Calculations on Rh_2 cluster on the clean m-WO3(001) surface (lowest heaped or upright form) with r2SCAN+rVV10 (remark: an atom lies within the surface) yield a shortest Rh-Rh distance within the cluster of 2.44 Å, a shortest distance to a surface O atom of 1.95 Å, a net Bader charge on the cluster of 0.95 e, a net Hirshfeld spin moment on the cluster of 1.0 μB and an adhesion energy against the free cluster frozen in this shape (positive if bound) of 3.91 eV.